Calculated properties

When an unsupported 6-cation-layer HfO$_{2}$ (001) slab cleaved from the tetragonal P42/nmc phase (indexing cell: 3.6 × 3.6 × 5.2 Å, surface substitution: O → 2 F, count on each face: 2 per 25 Å² cell) is calculated with r2SCAN+rVV10 (remark: not checked against measurements; it may have no barrier to the lower form; only metastable), the tensile surface stress along the 5.04 Å in-plane lattice vector (compression negative) is -6.07 N/m, the tension-positive surface stress at right angles to the cell's 5.04 Å side is -0.63 N/m and the magnitude of the shear component of the surface stress along the 5.04 Å axis is 0.56 N/m.
When a free-standing (001) film of 6 cation layers cut from polar orthorhombic (Pca21) Hf0.5Zr0.5O2 (polar axis c, Hf and Zr in alternate planes, 1×2 cell, with 1 × (O²⁻ added on the positive face and O²⁻ taken off on the negative face) per 53 Å² cell) is calculated with r2SCAN+rVV10 (remark: not checked against measurements; it may have no barrier to the lower form; only metastable), the tensile surface stress along the 5.04 Å in-plane lattice vector (compression negative) is 0.21 N/m, the tension-positive surface stress at right angles to the cell's 5.04 Å side is 1.85 N/m and the magnitude of the shear component of the surface stress along the 5.04 Å axis is 0.47 N/m.